DFT results

rev-vdW-DF2 gives BH3* + Cl* → BH2* + HCl* over Rh(111) at an Cl precoverage of 6.0 per nm² (slab area 1.01 × 10⁻¹⁴ cm² per cell) (remark: this method missed its lab check on clean surfaces' barriers; the barrier may be too high, as the path starts above the reactants' lowest state; the layer rearranges into a higher form than its reference, and a lower one may exist; only an estimate, as no saddle converged; the clean surface's value is doubtful) an energy of the transition state less that on the clean surface, both relative to the gas of 0.77 eV.
r2SCAN with spin–orbit coupling predicts that intermetallic La3Pt2 in R-3, #148 (at the r2SCAN equilibrium geometry) has a ballistic conductance per area (across the (0001) plane) of 0.220 ×10¹⁵ S/m², a ballistic conductance per area (across the (10-10) plane) of 0.200 ×10¹⁵ S/m², a ballistic conductance per area (across the (11-20) plane) of 0.202 ×10¹⁵ S/m² and a ballistic conductance per area (across the (10-11) plane) of 0.205 ×10¹⁵ S/m².
RPBE on r2SCAN+rVV10 geometries gives a short-circuited TaC(111)/GaN(0001)/TaC(111) capacitor with a wurtzite film and Ta-terminated electrodes (t = 8 cation layers, B1 TaC strain-matched to the film, single-domain state) (remark: the same calculation in r2SCAN+rVV10 missed its lab check; an interface reacted; a band edge is near the Fermi level in r2SCAN+rVV10, so carriers may spill into the film; includes any change in the interface's bonding) a change in the electron barrier on polarization switching (pointing away from the electrode minus toward it) of 0.34 eV.
HSE06 hybrid DFT predicts that the N dopant at the O site of amorphous In-Zn-O with cation ratio In:Zn = 2:1 (O site originally coordinated by Zn (1.98 Å) and three In (2.12, 2.12, 2.59 Å), E_F at the CBM, referenced to ½N2 and ½O2) (remark: a learned potential made the glass; not checked against measurements, and a related check on crystals missed; one site in one model) has a formation energy (charge +1) of 5.31 eV and a formation energy (charge -1) of 4.30 eV.
r2SCAN+rVV10 predicts that tetragonal P42/nmc Hf0.5Zr0.5O2 with Yb substituting 12.5% of the cation sites and charge-compensating vacancies on 3.12% of the O sites (fully relaxed Hf14Zr14Yb4O62 supercell, one special quasi-random structure) (remark: not checked against measurements) has a shortest edge of the pseudocubic cell of 5.099 Å, a middle edge of the pseudocubic cell of 5.101 Å and a longest edge of the pseudocubic cell of 5.134 Å.
HSE06 ΔSCF predicts that a Si atom (bonded to 4 O at 1.60 to 1.64 Å; 5.7 Å into the amorphous SiO2 from the interface) in a stack of amorphous HfO2 on amorphous SiO2 (model 2) (remark: atoms' shifts narrowly missed their lab check; one small model of the interface; the frozen core made Si's shifts 12% too large in test molecules) has a core-level Si 2p binding-energy shift (relative to the mean line inside the amorphous SiO2) of 0.20 eV.
transition-state theory on r2SCAN+rVV10 predicts that the reaction C6H4N3* + H* → benzotriazole at a full inhibitor layer of benzotriazole (bound by benzotriazole + NH2* → C6H4N3* + NH3; 3.4 per nm²) on a-Si3N4 surface bearing 4.3 NH2 groups and 4.3 NH groups per nm² (1.16 nm² of surface per supercell) (remark: this method missed its lab check on layers' densities and losses; its edge-sharing tetrahedra may be unusually reactive; one patch of a glass that a learned potential made; the loss may only thin the layer; the products lie above the transition state; the saddle may be that of another motion; the slab has a lower form) has a log10 of the net rate per site in s⁻¹, ignoring competing reactions (150 °C) of -28.1, a log10 of the net rate per site in s⁻¹, ignoring competing reactions (250 °C) of -19.4, a log10 of the net rate per site in s⁻¹, ignoring competing reactions (350 °C) of -13.6 and a log10 of the net rate per site in s⁻¹, ignoring competing reactions (450 °C) of -9.5.
ωB97M-V//ωB97X-D3(BJ) gives the gas-phase dissociative electron attachment e⁻ + AlCl(NHtBu) → AlCl + NHtBu⁻ (remark: not checked against measurements) a thermochemical threshold energy at 0 K of 1.30 eV.
transition-state theory on r2SCAN+rVV10 gives a single Ru adatom on bare GaAs(110) (remark: this method missed its lab check on barriers; it lies within the top layers, so is no ordinary adatom; functionals disagree on its spin) a rate per path of hopping in the second easiest direction (25 °C) of 6.6e-21 s⁻¹, a rate per path of hopping in the second easiest direction (100 °C) of 2.3e-14 s⁻¹, a rate per path of hopping in the second easiest direction (250 °C) of 6.6e-07 s⁻¹ and a rate per path of hopping in the second easiest direction (400 °C) of 0.0089 s⁻¹.
DD-r2SCAN gives Ag at an interstitial site in 4H-SiC (total magnetization (μB): 1 for q = 0, 0 for q = -1, metastable minimum for q = 0) (remark: one charge is never the lowest (negative U)) a mass-weighted displacement ΔQ between the charge states (0/-1) of 1.00 amu^½ Å and a largest displacement of an atom between the charge states (0/-1) of 0.09 Å.
r2SCAN+rVV10 predicts that SiHMe3 adsorbed on hydroxylated α-Al2O3(0001), with 15.3 bridging OH per nm² (molecular adsorbate, areal density 0.73 nm⁻²) has a shortest nonbonded distance from adsorbate H to surface H of 2.02 Å.
r2SCAN meta-GGA gives hcp-Ru STGB (10-12)[1-210] with Al solute (most energetically favourable site, 1 impurity atom per 0.69 nm²) a shortest Al-Ru distance from the solute of 2.54 Å, a Bader charge of the Al solute of 2.12 e and a Voronoi volume of the Al solute of 13.0 Å³.
optB88-vdW//r2SCAN+rVV10 predicts that an inhibitor layer of trimethoxy(propyl)silane (bound by Si(nPr)(OMe)3 + H* → SiC5H13O2* + CH4O) on OH-terminated amorphous SiO2 (4.1 OH nm⁻²) (1.45 nm² of surface per supercell) (remark: r2SCAN+rVV10 missed its lab check on layers' densities and losses; one patch of a glass that a learned potential made; the slab has a lower form; this layer may not form) has a saturation coverage (until sites run out or further molecules gain over 0.6 eV less than the first) of 2.8 molecules per nm².
rev-vdW-DF2 gives cyclo[CH2CH2CH2CH2CH2CH2CH2CH]* → cyclo[CH2CH2CH2CH2CH2CH2CHCH]* + H* on Al/Ir-terminated IrAl(110) a C-H distance in the transition state (breaking bond) of 1.54 Å, a magnitude of the transition state's imaginary frequency (rigid slab) of 725 cm-1, a net Bader charge on the adsorbate in the transition state of -0.15 e and a zero-point correction to the forward barrier of -0.10 eV.
r2SCAN with spin–orbit coupling + Boltzmann transport with a constant mean free path gives TiAl3-type TaNi3 (at the r2SCAN equilibrium geometry) (remark: not checked against measurements) a transverse orbital magnetoresistance Δρ/ρ (averaged over three axes, with field times mean free path at 100 T nm) of 0.17 %, a transverse orbital magnetoresistance Δρ/ρ (averaged over three axes, with field times mean free path at 1000 T nm) of 12 %, a longitudinal orbital magnetoresistance Δρ/ρ (averaged over three axes, with field times mean free path at 100 T nm) of 0.16 % and a longitudinal orbital magnetoresistance Δρ/ρ (averaged over three axes, with field times mean free path at 1000 T nm) of 11 %.
TASK gives a C vacancy near the interface of SiO2 on 4H-SiC(1-100) (in 4H-SiC, 5.6 Å from interface 1, site coordinated by 4 Si) (remark: one site in one model; a metastable level in HSE06; not converged with the cell's size; an unsure charge correction; the same calculation in HSE06 missed its lab check) a transition level above valence band of 4H-SiC (0/-2) of 1.91 eV, a transition level above valence band of 4H-SiC (-1/-2) of 1.37 eV and a transition level above valence band of 4H-SiC (-2/-3) of 2.12 eV.